Simulation summary

| formula | symmetry | case | method | remark | result | expt. |
|---|---|---|---|---|---|---|
| rock-salt CaS | Fm-3m | +2% uniaxial strain along [001], other dimensions held | PBE+D4 | - | reciprocal of the direction-averaged inverse hole effective mass 0.500 m₀; strain energy 3.400 meV/atom; tension-positive uniaxial stress 2.425 GPa | - |
| boron nitride | F-43m | under biaxial strain of +1% in the (111) plane | PBEsol | - | reciprocal of the direction-averaged inverse hole effective mass 0.518 m₀; G_VRH 375.4 GPa; E_Hill 835.9 GPa; strain energy 3.708 meV/atom; ⟨σ∥⟩ (tension positive) 10.14 GPa | unstrained BN (cubic, F-43m): shear modulus = 405 GPa (polycrystal, 298 K), Young's modulus = 890 GPa (polycrystal, sintered single-phase compact) |
| zinc-blende aluminum arsenide | - | - | PBE | - | reciprocal of the direction-averaged inverse hole effective mass 0.238 m₀ | - |
| aluminum hydride | R-3c | P = 10 GPa | LDA (VWN) | - | reciprocal of the direction-averaged inverse hole effective mass 0.734 m₀ | - |
| GeSiO4 | Cmmm | on the lattice of SnSiO4 | PBE | - | reciprocal of the direction-averaged inverse hole effective mass 1.487 m₀ | - |
| TiSiC2 | P3m1 | - | PBE | - | reciprocal of the direction-averaged inverse hole effective mass 0.383 m₀ | - |
| cubic boron arsenide | - | - | r²SCAN | - | reciprocal of the direction-averaged inverse hole effective mass 0.220 m₀ | - |
| zinc oxide | F-43m | P = 6 GPa | revPBE+D3(BJ) | - | reciprocal of the direction-averaged inverse hole effective mass 0.433 m₀ | ZnO (wurtzite, P63mc) at ambient pressure: hole mass = 0.59 m_e |
| antifluorite Rb2S | Fm-3m | +2.25% uniaxial strain along [001] | rSCAN | doubtful | reciprocal of the direction-averaged inverse hole effective mass 2.721 m₀ | - |
| rhombohedral aluminum carbide | - | P = 10 GPa | PBE | - | reciprocal of the direction-averaged inverse hole effective mass 0.763 m₀ | - |
| YScGa2N4 | P4mm | - | LDA | doubtful | reciprocal of the direction-averaged inverse hole effective mass 0.391 m₀ | - |
| sphalerite (zinc sulfide) | - | - | PBEsol | - | reciprocal of the direction-averaged inverse hole effective mass 0.355 m₀; G_VRH 34.55 GPa; E_Hill 90.60 GPa; elastic modulus C11 107.9 GPa; elastic modulus C12 66.10 GPa | hole mass = 0.59 m_e (zincblende, 300 K), shear modulus = 31.2 GPa (β), Young's modulus = 75 GPa (zincblende), C11 = 102 GPa (cubic), C12 = 65 GPa (sphalerite, single crystal, 298 K) |
| B2 cesium bromide | - | P = 2 GPa | PBEsol+D3 | - | reciprocal of the direction-averaged inverse hole effective mass 0.872 m₀ | - |
| ordered Mg0.5Zn0.5S0.5Se0.5 | Pmm2 | under biaxial strain of +0.8% in the (010) plane | PBEsol | - | reciprocal of the direction-averaged inverse hole effective mass 0.407 m₀; G_VRH 21.87 GPa; E_Hill 58.43 GPa; strain energy 0.629 meV/atom; ⟨σ∥⟩ (tension positive) 0.777 GPa | - |
| BaPb3Se4 | Pm-3m | - | PBEsol | - | reciprocal of the direction-averaged inverse hole effective mass 0.137 m₀; G_VRH 24.81 GPa; E_Hill 63.68 GPa; highest zone-center phonon frequency of the computed cell 169.7 cm-1; enthalpy of mixing ΔH_mix from the Fm-3m end members BaSe and PbSe 22.95 meV/atom; ν_VRH 0.283 | - |
| rock-salt sodium bromide | Fm-3m | - | SCAN | - | reciprocal of the direction-averaged inverse hole effective mass 1.040 m₀ | - |